Computed values

(010) ordered Sc0.4In0.2Al0.4N surface (space group Imm2, No. 44), thickness t = 4.4 Å
functional: r²SCAN+D3(BJ)-ATM
remark: doubtful: it includes the strain energy of another functional's geometry
surface formation energy: 1.3 J/m²

ordered BeGeP0.5Sb0.5As (space group C2, No. 5)
functional: PBE0
computed electronic band gap: 1.6 eV

NbTe5 (space group Cmcm, No. 63)
functional: HSE06+D3(BJ)
computed electronic band gap: 0.0 eV

SrPd2Sb2, (100) film, about 14 Å thick, with Cu for the outermost Pd
functional: HSE06 hybrid DFT
computed electronic band gap: 0.0 eV

In2Ga4Te3S3 (space group Cm), sheet, 1 layer
functional: r²SCAN+D3(BJ)-ATM
formation energy: -0.5 eV per atom

tetragonal BaO2 (space group I4/mmm, No. 139), substitutional Al on the O site, 1 out of 32
functional: DFT (PBEsol)
substitution energy: 4.4 eV

(100) SnAgBaNaSe4 surface (space group I-4, No. 82), thickness t = 7.4 Å
functional: HSE06 hybrid DFT
computed electronic band gap: 2.6 eV

MgCaP2Se6 (space group R3, No. 146), two-dimensional structure, 1-layer-thick film
functional: r²SCAN+rVV10
energy of cleavage: 0.2 J/m²

(010) Y6C2NTe3 surface (space group C2/m, No. 12), thickness t = 5.6 Å
functional: PET-OMAD-S (machine-learned potential)
surface formation energy: 1.4 J/m²

Ti2VMoC4 (space group R3m), Nb substituting for Ti (site 1 of 2), 1 in 8
functional: HISS
remark: doubtful: the cells may differ in a second way, such as a distortion that only some of them made, so their differences needn't come from the stated change
near-Fermi-level density of states (DOS, window half-width ≈ 0.4 eV): 0.195 states/eV per atom

ZnSn3O4 (space group Amm2, No. 38), two-dimensional structure, number of layers: 2
functional: DFT-LDA
effective mass of electrons: 0.46 mₑ

V7Pt (space group I4/mmm), (100) surface, 10.5 Å film
functional: TASK
near-Fermi-level density of states (DOS, window half-width ≈ 0.2 eV): 0.854 states/eV per atom